isolated Mn adatom on clean β-Mo2N(001) by transition-state theory on rev-vdW-DF2 (remark: the same calculation in r2SCAN+rVV10 missed its lab check on barriers) => hopping rate per path in the easiest direction at 25 °C 510 s⁻¹, hopping rate per path in the easiest direction at 100 °C 47000 s⁻¹, hopping rate per path in the easiest direction at 250 °C 8.3e+06 s⁻¹, hopping rate per path in the easiest direction at 400 °C 1.5e+08 s⁻¹
amorphous SiO2 dried to 1.4 free OH per nm², with strained Si atoms exposed, reaction [C6H5N]H* + HfCl4 → [C6H5N]HfCl3* + HCl at a full inhibitor layer of aniline (bound by aniline → C6H6N* + H*; 1.4 per nm²), less one molecule per cell,, 1.45 nm² periodic slab model by r2SCAN+rVV10 (remark: not checked against measurements; an unconfirmed saddle; one patch of a glass that a learned potential made; the slab has a lower form) => ΔE‡ relative to the separated reactants 0.38 eV, activation energy from the adsorbed state 1.83 eV
Al(N(CH3)2)2Cl* dissociation to Al(N(CH3)2)Cl* + N(CH3)2* on the Al/Ni termination of NiAl(110) by rev-vdW-DF2 (remark: close to its periodic image, so may depend on the cell's size) => aluminum-nitrogen distance in the activated complex (bond being broken) 3.20 Å, abs(ν_imag) at the TS, rigid slab 47 cm^-1, net charge on the adsorbate at the saddle point (Bader partitioning) -0.52 e, change in forward activation energy on including zero-point energy -0.06 eV
hexagonal boron nitride, interstitial Li atom (Li_i) by hybrid DFT (HSE06) (remark: a lower state may be missing; the host's gap may be too narrow; this method missed its lab check) => (+1/0) charge transition level above the VBM 5.23 eV, (+1/0) charge transition level below the CBM 0.29 eV
amorphous ternary oxide containing indium and gallium in a mole ratio of 1 to 1, In atom (neighbours O at 2.12, 2.14, 2.22, 2.26, 2.29 and 2.40 Å; nearest metal In at 3.08 Å; 4.91 Å from the defect) at an O vacancy (charge +1; the missing O was bonded to 1 In and 2 Ga; nearest metals Ga at 1.7 Å, Ga at 1.8 Å, In at 2.5 Å, In at 3.5 Å and In at 3.8 Å) by LAK on r2SCAN geometries (remark: a learned potential made the glass; this form is never the stable one in HSE06) => local s spin magnetization inside the PAW sphere 0.005 electrons, np↑ − np↓ within the atomic PAW sphere 0.002 electrons, spin-up minus spin-down d occupation in the atom's PAW sphere 0.000 electrons
β-Si3N4(0001) with 6.0 OH/nm² and 6.0 NH/nm², (2,4-dimethylpentadienyl)(ethylcyclopentadienyl)ruthenium adsorbed, lateral cell area 1.50 nm², under 10 Pa of gas by transition-state theory on r2SCAN+rVV10 (remark: not checked against measurements; the slab has a lower form) => log10(θ) at adsorption-desorption equilibrium for the intact molecule, 250 °C, reactions ignored -5.3
aqueous-phase Ge–O bond scission via O-attack of NH2OH on the GeO2 model cluster Ge(OH)3-OGe(OH)3, 1 M etchant, 3 more waters treated explicitly, associative channel by PBE0-D3(BJ)/SMD//B3LYP-D4 (remark: this method missed its lab check) => Δ‡G at 25 °C (greatest increase from the reactants or any preceding local minimum) 53.3 kJ mol⁻¹, lg(k/s⁻¹) per bond from Eyring theory at 25 °C and c(etchant) = 1 mol/L 3.5
Ge(001)-(2×1) with all other surface sites capped by H, reaction Cl* + H* → HCl(g) (recombinative desorption) at neighbouring atoms of two dimers in one row (Ge-Cl and Ge-H), 2.56 nm² simulation cell by HSE06-D3(BJ)//r2SCAN+rVV10 (remark: r2SCAN+rVV10 missed its lab check on barriers; no saddle was found) => reaction barrier 2.35 eV
NiSi (nickel monosilicide) [No. 62], Co diffusion by exchange with a vacancy, Si sublattice, paired with V_Si, lattice parameters b < a < c by optB86b-vdW on r2SCAN geometries (remark: the same calculation in r2SCAN missed its lab check; an upper bound) => Q at fixed vacancy concentration 0.85 eV
amorphous InGaZnO4 quenched at 3 K/ps, In atom (neighbours O at 2.06, 2.07, 2.09, 2.19 and 2.23 Å; nearest metal Zn at 3.00 Å), quenched sample no. 2, free of defects by r2SCAN ΔSCF (remark: not checked against measurements; a learned potential made the glass) => ΔBE(In 3d) relative to the In mean in the defect-free film -0.07 eV
clean Mo(110), reaction ZnEt* → Zn* + Et* (further dissociation; following ZnEt2 → ZnEt* + Et*; the grafted Zn is bonded to three Mo of the surface), 1.12 nm² simulation cell by RPBE//r2SCAN+rVV10 (remark: not checked against measurements) => reaction energy (ΔE_rxn) 0.08 eV, ΔEr (product at best site found) -0.08 eV
CH4 on the hydroxylated (-111) facet of monoclinic-phase ZrO2 bearing 4.5 bridging OH nm⁻², molecular adsorption, coverage 0.75 nm⁻² by HSE06-D3//r2SCAN+rVV10 (remark: not checked against measurements) => adsorption energy (negative if bound) -0.31 eV
elementary step ZnCl2* → ZnCl* + Cl* on Zn-covered Rh(111) with 11.9 preadsorbed Zn atoms per nm², periodic surface cell of 1.01 square nanometres by harmonic transition-state theory on RPBE//rev-vdW-DF2 (remark: the surface itself rearranges; the layer rearranges into a higher form than its reference, and a lower one may exist) => log10 of the reverse rate coefficient in s⁻¹ per surface site at 300 °C, for unit coverages of the reacting species 11.1
gaseous Sn(iPr)(NMe2)3 by PBE0-D3(BJ) => Sn-C bond length (central atom to ligand) 2.159 Å, shortest centre–ligand Sn–N bond length 2.021 Å, maximum Sn-N distance between the central atom and its ligands 2.033 Å, IAO atomic charge at the Sn center 1.37 e, q_Bader(Sn), central atom 2.00 e
the gas-phase reaction Bi(vinyl)3 → Bi(vinyl)2 + vinyl by r2SCAN-D4//PBE0-D3(BJ) (remark: not checked against measurements) => BDE at 298 K 208.3 kJ mol⁻¹
bare (-111) surface of monoclinic HfO2, surface O atom (bonded to 2 Hf, and to Si of the adsorbate; 0.1 Å above the adsorbate-free surface's top heavy atom) beside reacted SiCl4 (split into Cl3Si (on Hf and O) and Cl (on Hf)), adsorbed at an areal density of 0.76/nm² by PBEsol ΔSCF on r2SCAN+rVV10 geometries (remark: its lab check passed, but had no case like this; other products may be lower) => O 1s binding energy (referenced to the vacuum level of the adsorbate-free surface, calibrated to one measured line) 537.08 eV, O 1s CLS relative to the substrate component 1.43 eV